Calculated properties

When triclinic KLi3GeO4 [P-1] (biaxially strained by -1.5% in the (001) plane) is calculated with PBEsol, the d_max from Ge to its first coordination shell is 1.845 Å and the εzz (z normal to the (001) plane) is 0.905 %.
When an atomically thin sheet of HfTiS2Se2 is calculated with HSE06, the electron affinity (EA) is 5.14 eV.
We ran PBEsol on L10 TiGa and found that its density ρ is 6.458 g cm⁻³, its avg. NN distance rNN is 2.775 Å, its a is 2.777 Å, its c is 3.921 Å and its average nearest-neighbor distance at the 12-coordinate Ti site is 2.775 Å.
When monoclinic SnSiO4 [C2] is calculated with PBEsol, the mean atomic volume is 18.1 Å3/atom.